Calculated properties

r2SCAN predicts that brittle cleavage parallel to the (100) crystallographic plane of cubic PdCu [Pm-3m] (cleavage between adjacent Cu and Pd planes spaced 1.49 Å apart) (remark: not checked against measurements) has a work of cleavage into two relaxed (1×1) surfaces of 3.75 J/m², an ideal work of separation W_sep to create two unrelaxed surfaces of 3.79 J/m², a maximum traction under rigid separation of 23.4 GPa, a displacement jump at peak traction of 0.65 angstrom and an ideal work of separation per severed bond (no relaxation) of 0.35 eV.

r2SCAN predicts that cleavage on the (110) plane of PbSe [Fm-3m] (cut between atomic planes 2.18 Å apart, with Pb and Se outermost on both sides) (remark: not checked against measurements) has a work of cleavage into two relaxed (1×1) surfaces of 0.755 J/m², an ideal work of separation W_sep to create two unrelaxed surfaces of 1.131 J/m², a maximum traction under rigid separation of 6.67 GPa, a displacement jump at peak traction of 0.65 angstrom and an ideal work of separation per severed bond (no relaxation) of 0.48 eV.

RPBE on rescaled r²SCAN geometries predicts that brittle cleavage parallel to the (10-10) crystallographic plane of hexagonal Os [P63/mmc] (cleaved between atomic layers spaced 1.58 Å apart) (remark: not checked against measurements; may be of another magnetic state) has a work of cleavage into two relaxed (1×1) surfaces of 6.41 J/m², an ideal work of separation W_sep to create two unrelaxed surfaces of 6.67 J/m² and a maximum traction under rigid separation (estimated at the r2SCAN peak-traction opening) of 49.8 GPa.

PBEsol on rescaled r²SCAN geometries predicts that brittle cleavage parallel to the (10-10) crystallographic plane of trigonal Al3Pd2 [P-3m1] (D513 structure, cut between atomic planes 1.22 Å apart, with Al outermost on one side and Pd and Al on the other, reconstructed in a cell of 5.16 × 8.43 Å) (remark: not checked against measurements) has a relaxed work of separation W_sep for the lowest-energy structure found with r2SCAN (both surfaces combined) of 3.19 J/m².

RPBE on rescaled r²SCAN geometries predicts that cleavage on the (100) plane of Mo2C [Pbcn] (ζ-Fe2N-type structure, axes a < c < b, a cut that shares one atomic plane's atoms between the two sides, with C outermost on both sides) (remark: not checked against measurements) has a work of cleavage into two relaxed (1×1) surfaces of 5.53 J/m².

HSE06 on r²SCAN geometries gives cleavage on the (211) plane of SrO [Fm-3m] (cut between atomic planes 1.05 Å apart, with Sr and O outermost on both sides) (remark: not checked against measurements; may depend on the slab's thickness) a work of cleavage into two relaxed (1×1) surfaces of 2.88 J/m².

RPBE on rescaled r²SCAN geometries gives cleavage on the (111) plane of TiC [Fm-3m] (cut between atomic planes 1.25 Å apart, with C outermost on one side and Ti on the other) (remark: not checked against measurements; the clean faces are a reconstruction, which may need heat to form; may be of another magnetic state) a work of cleavage into two relaxed (1×1) surfaces of 9.11 J/m².

HSE06 on r²SCAN geometries gives brittle cleavage parallel to the (111) crystallographic plane of cubic BN [F-43m] (cleavage between adjacent B and N planes spaced 1.56 Å apart) (remark: not checked against measurements; may depend on the slab's thickness; the slab has begun to turn into another phase) a work of cleavage into two relaxed (1×1) surfaces of 12.68 J/m².

PBEsol on rescaled r²SCAN geometries gives (111) cleavage through a layer of substitutional Cu on Ir sites in cubic Ir [Fm-3m] (Cu coverage 3.91 atoms nm⁻² or 1 per 4 primitive 1×1 cells, no net cell charge, cleavage through a 2.22 Å interlayer gap) (remark: not checked against measurements) a relaxed cleavage energy (sum over both faces) of 5.18 J/m².